Simulation summary

Task: estimate the a mean-field microkinetic model on RPBE//rev-vdW-DF2 (worse than guessing on published processes) result for thermal ALD of Mo on Mo(110) from MoF5, then AlH3(N(CH3)3) (doses: 10 Pa for 2 s then 100 Pa for 10 s, with 5 s purges) (remark: this model missed its lab check; some by-products' volatility is assumed; saturation is unsure, as dense layers rebuild the surface; the cycles deposit an excess of the co-reactant's metal, off the film's composition, with solid AlF3 favoured; the co-reactant alone keeps depositing its own metal; the outcome rests on a by-product's vapour pressure, which is very unsure; the cycles swing, perhaps falsely, and their mean is taken).
Answer: net Mo growth per cycle (200 °C) 0.80 atoms/nm²